1. PbGeTe2 (Pm): r²SCAN+rVV10 density 6.91 g/cm³, energy above competing phases 55 meV/atom, cohesive energy 3.25 eV/atom